First-principles data

formula  symmetry  case  functional  remark  result  expt.
Sc2Al  -  (11-20)-oriented slab, about 7 Å thick, with zirconium in place of the outermost scandium  DFT-PBE  -  mean distance to the nearest neighbour 2.901 Å; height between the outermost atoms 4.924 Å; distance from a replaced site to the nearest atom of the rest of the film 2.830 Å  -
Ag3Au2InSn2  Pm  palladium substituting for silver (Pd_Ag) (12-fold site), doped with 8.33% palladium  DFT-PBEsol  -  lattice constant a 5.640 Å; lattice constant b 4.181 Å; lattice constant c 6.789 Å; mean distance from the doped site to its 12 nearest neighbours 2.957 Å; change in volume per atom -1.030 %  -
PdNiGe  P4/nmm  neutral antisite nickel on the germanium sublattice (Ni_Ge), supercell of 24 atoms  DFT-PBEsol  -  mean outward shift of the defect site's first shell of neighbours 0.007 Å; largest shift of a host atom 0.106 Å  -
orthorhombic zinc silicon nitride  -  (100)-oriented surface, 5.2 Å thin film  DFT-PBEsol  -  mean distance to the nearest neighbour 1.719 Å; distance between the film's outermost nuclei 3.653 Å; shortest distance between two atoms 1.654 Å  -
RbK5Cl6  C2/m  (010) surface, 6.7 Å film  DFT-PBEsol  -  mean distance to the nearest neighbour 3.088 Å; distance between the film's outermost nuclei 4.445 Å; shortest distance between two atoms 3.069 Å  -
wurtzite magnesium sulphide  P63mc  -  DFT-r2SCAN  -  lattice constant a 4.022 Å; lattice constant c 6.444 Å; density 2.073 g/cm³; mean distance to the nearest neighbour 2.446 Å; shortest distance between two atoms 2.446 Å  MgS (cubic, Fm-3m): density = 2.68 g/cm³ (298 K)
MoNi4  I4/m  (001)-oriented surface, 5.3 Å thin film  DFT-PBEsol  -  mean distance to the nearest neighbour 2.413 Å; distance between the film's outermost nuclei 3.405 Å; shortest distance between two atoms 2.403 Å  -
Al5InGa2Te3Se5  Pm  -  r²SCAN+D3(BJ)  -  mean distance from Al to its 4 nearest neighbours 2.542 Å  -
Pb4SnSeS4  Imm2  -  PET-MAD-S 1.6 (machine-learned potential)  -  highest zone-centre vibration of the computed cell 226.4 cm⁻¹  -
Bi2O2Te (bismuth oxytelluride)  I4/mmm  (101)-oriented surface, 7.6 Å thin film  DFT-r2SCAN  -  computed band gap 1.2 eV  -
Pb3C2Ge  P3m1  boron substituting for carbon (B_C) (site 2 of 2), doped with 12.5% boron  DFT-PBE  -  density of states within about 0.4 eV of the Fermi level 0.222 states/eV per atom  -
TiCrTe4  C2/m  nanosheet, 1L  rev-vdW-DF2  -  mean distance to the nearest neighbour 2.712 Å; height between the outermost atoms 3.490 Å; lattice constant a 3.739 Å; lattice constant b 6.250 Å  -
TiSi (titanium monosilicide)  Cmmm  (010)-oriented surface, 16.8 Å thin film  DFT-PBE  -  density of states within about 0.2 eV of the Fermi level 0.668 states/eV per atom  -
TaNbN2  Imm2  -  PET-OMAD-S (machine-learned potential)  without LO-TO splitting  highest zone-center phonon 555 cm⁻¹  -
SnGe  P63mc  -  PW91  doubtful  density of states within about 0.2 eV of the Fermi level 0.033 states/eV per atom  -
In2GaAl2Sb5  R3m  (11-20) surface, 9.0 Å film  DFT-PBE  -  electron affinity 3.9 eV  -